Simulation summary

rev-vdW-DF2 predicts that CH3C(O)2CHC(CH3)O adsorbed on Ni(111) (remark: some starts fell apart, so it may be short-lived) has a shortest bond from adsorbate C to surface Ni of 2.04 Å, a shortest bond from adsorbate O to surface Ni of 1.92 Å, a longest C-C bond length within the adsorbate of 1.56 Å and a longest C-O bond length within the adsorbate of 1.47 Å.